Calculated properties

crystal	system	functional	remark	Fermi level, counted upwards from the conduction band minimum, at which the ion takes two electrons and parts into a neutral O vacancy and a distant ion (charge +1) [eV]
chlorine incorporated in place of oxygen in an amorphous In-Zn-O network (In-to-Zn ratio of 1 to 3)	at an O site originally bonded to Zn at 1.97 Å, Zn at 1.99 Å, Zn at 2.06 Å, In at 2.22 Å	DFT (r2SCAN)	a learned potential made the glass; not checked against measurements; one site in one model	1.14
amorphous InGaZnO₄ with one O atom replaced by Cl	at an O site originally bonded to Zn at 1.91 Å, In at 2.16 Å, In at 2.16 Å, In at 2.29 Å	HISS	a learned potential made the glass; not checked against measurements; one site in one model	0.22